{"compound": "silicon dangling bond back-bonded to three carbon atoms near the interface of SiO2 with the (11-20) face of 4H-SiC", "system": "0.8 Å into the 4H-SiC from interface 2, total charge +1, reaction: Si-H → bare Si + H in a nearby bond", "method": "r2SCAN", "remark": "one path at one site in one model; the same calculation in HSE06 missed its lab check", "reverse barrier [eV]": 0.33}
{"compound": "InGaZnO4 in the amorphous phase", "system": "In atom (neighbours O at 2.08, 2.22, 2.23 and 2.36 Å; H at 1.72 Å; nearest metal Zn at 2.93 Å; 1.72 Å from the defect) at an O vacancy holding two H (charge 0; as two H on metals; the missing O was bonded to 1 In and 2 Ga; nearest metals Ga at 2.0 Å, Ga at 2.0 Å, In at 2.4 Å, Zn at 2.9 Å and Zn at 3.0 Å)", "method": "r2SCAN", "remark": "not checked against measurements; a learned potential made the glass; with the core hole its sign may differ", "initial-state In 1s binding-energy shift (relative to its element's mean in the defect-free film) [eV]": 0.27, "initial-state In 1s binding-energy shift (relative to the same atom without the defect) [eV]": 0.24}
{"compound": "TS of the ligand exchange Rh(CH2CHCH2)3(g) + SiH(CH3)3(g) → RhH(CH2CHCH2)2(g) + Si(CH2CHCH2)(CH3)3(g)", "system": "singlet path", "method": "ωB97X-D3(BJ)", "magnitude of the imaginary frequency [cm-1]": 202, "Rh-Si distance (additional bond between the two reactants) [Å]": 2.55, "Rh-Si Mayer bond order (additional bond between the two reactants)": 0.40, "total Hirshfeld charge on the first reactant's atoms [e]": 0.08}
{"compound": "NH2- and NH-covered beta-phase Si3N4(0001) (6.0 and 6.0 per nm², respectively)", "system": "B atom (bonded to 3 F, and to N of the surface) of intact adsorbed BF3, coverage 0.67 per nm²", "method": "r2SCAN+rVV10", "shortest bond length B-F [Å]": 1.38, "longest bond length B-F [Å]": 1.39, "bond length B-N (to the surface) [Å]": 1.62, "height above the adsorbate-free surface's top heavy atom [Å]": 1.5}
{"compound": "silicon", "space_group": "Fd-3m, no. 227", "system": "Bi_Si at the 30° Shockley partial, Burgers vector 1/6⟨112⟩, line along ⟨110⟩, glide plane (111), core structure: glide set, with its core atoms paired along the line, one defect per 15.4 Å of line", "method": "r2SCAN", "remark": "this method missed its lab check", "binding energy to the dislocation (positive if they attract, charge +1) [eV]": 0.33}
{"compound": "F diffusion away from the bulk at the Si-terminated CoSi2(111) surface", "system": "2.0 F atoms/nm², from its most stable site 2.58 to 5.16 Å deep to that up to 2.58 Å deep", "method": "RPBE + harmonic transition-state theory on rescaled rev-vdW-DF2 geometries and vibrations", "remark": "not checked against measurements; the thin clean slab is slightly more stable with its upper planes slid", "log10 of the rate constant in s⁻¹ (200 °C)": 8.5, "log10 of the rate constant in s⁻¹ (300 °C)": 9.2, "log10 of the rate constant in s⁻¹ (400 °C)": 9.7}
{"compound": "regular Si-O bond near the interface of SiO2 on Si(001)", "system": "0.7 Å into the amorphous SiO2 from interface 1, total charge 0, reaction: among the atoms of Si-O + H2O, a step that breaks O-H and forms Si-O and O-H", "method": "RPBE", "remark": "one path at one site in one model; a more direct path may be much lower; the reactants have a lower arrangement; not checked against measurements", "forward barrier [eV]": 0.97}
{"compound": "amorphous 3:1:2 indium-gallium-zinc oxide", "system": "In atom (bonded to 5 O; to 6 O without the defect; 2.47 Å from the defect) at an O vacancy holding two H (charge +2; as one H on metal and a hydroxyl; the missing O was bonded to 4 In; nearest metals In at 2.0 Å, In at 2.2 Å, In at 2.3 Å, In at 2.5 Å and Ga at 3.5 Å)", "method": "LAK on r2SCAN geometries", "remark": "such values missed their lab check, which had only other elements; a learned potential made the glass; includes a lasting rearrangement of the glass", "quadrupole coupling C_Q of ¹¹⁵In [MHz]": 175}
{"compound": "F on O's site in amorphous In-Ga-Zn oxide (In:Ga:Zn = 3:1:1)", "system": "at an O site originally bonded to In at 2.10 Å, In at 2.18 Å, In at 2.23 Å, In at 2.40 Å, Fermi level at the conduction band minimum, against ½F2 and ½O2", "method": "r2SCAN", "remark": "a learned potential made the glass; not checked against measurements; one site in one model", "formation energy (charge +1) [eV]": -1.12}
{"compound": "gas-phase reaction Cu(acac)2 + H2 → CuH(acac) + Hacac", "system": "acac: acetylacetonato", "method": "ωB97M-V//PBE0-D3(BJ)", "remark": "not checked against measurements", "reaction enthalpy at 298 K [kJ/mol]": 136.2, "Gibbs energy of reaction at 298 K and 1 bar [kJ/mol]": 111, "Gibbs energy of reaction at 500 K and 1 bar [kJ/mol]": 92, "Gibbs energy of reaction at 700 K and 1 bar [kJ/mol]": 74}
{"compound": "molybdenum", "space_group": "Im-3m, no. 229", "system": "N_i-O_i defect pair, 108-site supercell, 2.52 Å apart, sharing 2 host neighbours, N beside 6 Mo, O beside 4 Mo", "method": "r2SCAN", "change in the relaxation volume on pairing [Å³]": 0.5, "largest displacement of a host atom [Å]": 0.36, "Bader charge of N [e]": -1.48, "shortest N-Mo distance [Å]": 1.93, "Bader charge of O [e]": -1.22, "shortest O-Mo distance [Å]": 1.96}
{"compound": "fcc iridium (111) junction with a 4-atomic-plane rock-salt ZrN(001) liner", "system": "listed from the bottom up, matched at 5:3:5 surface cells, strained by up to 1.8%, each crystal's close-packed rows turned from the last one's by 14° then 14°, the two leads aligned", "method": "PBEsol", "remark": "the same calculation in r2SCAN missed its lab check; an idealized interface", "work of adhesion (between the ZrN and the upper Ir) [J/m²]": 2.66}
{"compound": "gas-phase ion-pair formation e⁻ + Sn(dmamp) → Sn⁻ + dmamp⁺ (rearranged) + e⁻", "system": "dmamp: 1-dimethylamino-2-methyl-2-propoxo", "method": "r2SCAN-D4//ωB97X-D3(BJ)", "remark": "not checked against measurements", "thermochemical threshold energy at 0 K [eV]": 7.18}
{"compound": "amorphous 2:3:1 indium-gallium-zinc oxide", "system": "In atom (neighbours O at 2.08, 2.16, 2.20, 2.28 and 2.31 Å; nearest metal Ga at 3.01 Å; 2.01 Å from the defect) at an O vacancy (charge +1; the missing O was bonded to 2 In and 2 Ga; nearest metals Ga at 1.9 Å, In at 2.0 Å, In at 2.6 Å, Ga at 2.7 Å and Zn at 3.0 Å)", "method": "r2SCAN", "remark": "not checked against measurements; a learned potential made the glass; this method's Ga and In couplings were 30 to 70% too small in two measured radicals; the isotropic part lacks core polarization; this form is never the stable one in HSE06", "isotropic ¹¹⁵In hyperfine coupling [MHz]": 1334, "principal ¹¹⁵In hyperfine value (smallest in size) [MHz]": 1283, "principal ¹¹⁵In hyperfine value (middle in size) [MHz]": 1287, "principal ¹¹⁵In hyperfine value (largest in size) [MHz]": 1431}
{"compound": "the Si vacancy on Si-terminated W5Si3-type W5Si3(101)", "system": "top atoms shifted to the lowest form found in the cut's own cell", "method": "RPBE", "remark": "not checked against measurements; a lower form of the defect may exist; uses lower magnetic states in which it wasn't relaxed", "effective formation energy (against the bulk, stoichiometric crystal at 300 °C) [eV]": 0.51}
{"compound": "bare Ru(0001) surface", "system": "reaction [C2H3O2]* + HfCp2Cl2 → Cl* + [C2H3O2]Hf(C5H5)2Cl* (HfCp2Cl2 = dichlorobis(cyclopentadienyl)hafnium) at a full inhibitor layer of acetic acid (bound by AcOH → C2H3O2* + ½ H2; 7.6 per nm²), less one molecule per cell,, 1.57 nm² cell, gas at 10 Pa", "method": "transition-state theory on optB88-vdW//r2SCAN+rVV10", "remark": "not checked against measurements; from a constrained structure, not a true saddle; with estimated vibrations", "log10 of the rate constant of the reaction from the adsorbed state in s⁻¹ (250 °C)": -6.7}
{"compound": "gas-phase dissociative ionization e⁻ + Zn(OEt)2 → Zn(OEt) + OEt⁺ (rearranged) + 2 e⁻", "method": "B2GP-PLYP-D3(BJ)//ωB97X-D3(BJ)", "remark": "not checked against measurements", "thermochemical threshold energy at 0 K [eV]": 9.85}
{"compound": "clean a-HfO2 surface", "system": "tetrakis(ethylmethylamido)hafnium adsorbed, 1.19 nm² cell", "method": "transition-state theory on rev-vdW-DF2//r2SCAN+rVV10", "remark": "this method missed its lab check on desorption; crowded by its periodic images; one patch of a glass that a learned potential made; the adsorbed molecule has a nearly broken bond", "Arrhenius activation energy of molecular desorption (250 °C) [eV]": 2.95, "log10 of the rate constant of molecular desorption in s⁻¹ (150 °C)": -12.9, "log10 of the rate constant of molecular desorption in s⁻¹ (250 °C)": -6.1, "log10 of the rate constant of molecular desorption in s⁻¹ (350 °C)": -1.6, "log10 of the rate constant of molecular desorption in s⁻¹ (450 °C)": 1.7}
{"compound": "bare Rh(111)", "system": "reaction WCl5 → WCl4* + Cl* (dissociative adsorption), 0.99 nm² cell", "method": "rev-vdW-DF2//r2SCAN+rVV10", "remark": "r2SCAN+rVV10 missed its lab check on barriers; its electronic state is in doubt; r2SCAN+rVV10's magnetism here may be an artefact", "activation barrier (from the adsorbed state) [eV]": 0.11, "transition-state energy (relative to the separated reactants) [eV]": -3.82, "reverse barrier [eV]": 0.40}
{"compound": "amorphous 1:4:1 indium-gallium-zinc oxide", "system": "O atom (bonded to 1 In and 2 Ga; to 1 In and 3 Ga without the defect; 2.73 Å from the defect) at an O vacancy holding one H (charge +1; as H on metal; the missing O was bonded to 3 Ga; nearest metals Ga at 1.8 Å, Ga at 2.3 Å, Ga at 2.8 Å, Ga at 3.0 Å and Ga at 3.1 Å)", "method": "HSE06 on r2SCAN geometries", "remark": "such values missed their lab check; a learned potential made the glass", "quadrupole coupling C_Q of ¹⁷O [MHz]": 2.81}
{"compound": "neutral Zr atom interacting with a neutral Au atom in vacuum", "system": "lowest electronic state found, relative to the separate atoms", "method": "scalar-relativistic CCSD(T)", "remark": "not checked against measurements", "interaction energy (0.35 Å apart) [eV]": 10639.1, "interaction energy (0.8 Å apart) [eV]": 685.2, "interaction energy (0.9 Å apart) [eV]": 413.1, "interaction energy (1 Å apart) [eV]": 253.8, "interaction energy (1.1 Å apart) [eV]": 158.6, "interaction energy (1.2 Å apart) [eV]": 100.5}
{"compound": "the gas-phase ion-pair formation e⁻ + FeCl(CO)3 → FeCl(CO)2⁻ + CO⁺ + e⁻", "method": "B2GP-PLYP-D3(BJ)//ωB97X-D3(BJ)", "remark": "not checked against measurements; the double hybrid and the other functionals disagree; a ground state's spin is unsure", "thermochemical threshold energy at 0 K [eV]": 13.55}
{"compound": "gaseous Si(CF3)Cl3", "system": "name: trichloro(trifluoromethyl)silane", "method": "ωB97X-D3(BJ)", "Hirshfeld charge on the Si atom [e]": 0.34, "Hirshfeld charge on the trifluoromethyl ligand [e]": -0.13, "Hirshfeld charge on each Cl atom [e]": -0.07}
{"compound": "rhodium silicide", "space_group": "Pnma, no. 62", "system": "Cl_i", "method": "r2SCAN + defect scattering theory", "remark": "not checked against measurements; only the initial slope, as a whole at.% may add far less; a host atom left its site as it relaxed; may depend on the cell's size", "residual resistivity in the dilute limit (averaged over directions) [μΩ cm per at.%]": 298, "residual resistivity in the dilute limit (along a) [μΩ cm per at.%]": 637, "residual resistivity in the dilute limit (along b) [μΩ cm per at.%]": 79.5, "residual resistivity in the dilute limit (along c) [μΩ cm per at.%]": 177}
{"compound": "α-cristobalite SiO2(101) surface with 4.9 single silanols/nm²", "system": "etch step (*O)3SiF + SF4(g) → (*O)2SiF2 + *OSF3 (SF4 breaking the Si-O back bond), 1.63 nm² cell", "method": "r2SCAN+rVV10", "remark": "so low a frequency is only rough", "lower bound on the transition state's imaginary frequency [cm-1]": 108}
{"compound": "Al self-diffusion along the Σ11 (332)[1-10] symmetric tilt grain boundary in fcc Al", "method": "PBEsol", "remark": "the same calculation in r2SCAN missed its lab check", "formation energy of the Al vacancy [eV]": 0.52, "formation energy of the Al self-interstitial [eV]": 0.49}
{"compound": "hydrogen-covered silicon (001)-2×1 surface with a single subsurface carbon atom immediately under the reacting site", "system": "reaction H* + H* → H2(g) (recombinative desorption) at the two atoms of one dimer (Si-H and Si-H), 2.36 nm² cell", "method": "HSE06-D3(BJ)//r2SCAN+rVV10", "remark": "not checked against measurements", "reaction energy (to the separated products) [eV]": 2.28, "reaction energy (to the adsorbed products, before desorption) [eV]": 2.18, "desorption energy of the gaseous product [eV]": 0.10}
{"compound": "gaseous GeF(OH)", "system": "name: fluoro(hydroxo)germanium", "method": "r2SCAN-D4//ωB97X-D3(BJ)", "remark": "not checked against measurements", "vertical ionization energy [eV]": 10.94, "adiabatic ionization energy [eV]": 10.40, "vertical electron affinity [eV]": 0.30, "adiabatic electron affinity [eV]": 0.50, "anion vertical detachment energy [eV]": 0.66}
{"compound": "bare TiN(100) surface", "system": "reaction [C2H3O2]* + MoF6 → F* + [C2H3O2]MoF5* at a full inhibitor layer of acetic acid (bound by AcOH → C2H3O2* + ½ H2; 5.6 per nm²), 1.78 nm² cell", "method": "optB88-vdW//r2SCAN+rVV10", "remark": "not checked against measurements", "reaction energy (from the separated reactants to the adsorbed products) [eV]": -1.45}
{"compound": "zinc oxide", "system": "Ag_i diffusion, path: the lowest for long-range travel within one plane, charge +1", "method": "HSE06", "remark": "a rival form or path lies close; not checked against measurements", "lowest principal value of the saddle's elastic dipole less the ground state's orientation average (positive if it expands the crystal) [eV]": 2.0, "middle principal value of the saddle's elastic dipole less the ground state's orientation average (positive if it expands the crystal) [eV]": 2.9, "highest principal value of the saddle's elastic dipole less the ground state's orientation average (positive if it expands the crystal) [eV]": 3.0}
{"compound": "tetragonal (P42/nmc) HfO2 with La on 12.5% of the cation sites and compensating vacancies on 3.12% of the O sites", "system": "stress-free, one quasi-random Hf28La4O62 cell", "method": "r2SCAN+rVV10", "remark": "the tetragonal cell is distorted, and is tetragonal only on average; nearer to cubic than to tetragonal", "effective coordination number of La": 7.6, "mean bond length of La [Å]": 2.439, "effective coordination number of Hf": 6.7, "mean bond length of Hf [Å]": 2.139, "effective coordination number of O": 3.3, "mean bond length of O [Å]": 2.155}
{"compound": "amorphous Si-O-C network in which 9% of the atoms are C and none are H (model stoichiometry Si42C10O64)", "system": "reaction Si-O + HCl → Si-Cl + H-O of one molecule with one Si-O bond, at one 1.63 Å bond picked as typical, with the attacked Si bonded to 4 O, and the leaving O to 2 Si at an angle of 134° to the bond, with the molecule beside it, before it reacts", "method": "r2SCAN+rVV10", "remark": "the glass is a bond-switching model", "distance from the attacked Si to the leaving O [Å]": 1.64, "distance from the attacked Si to the molecule's Cl [Å]": 2.97, "distance from the molecule's Cl to the transferred H [Å]": 1.32, "distance from the leaving O to the transferred H [Å]": 2.30}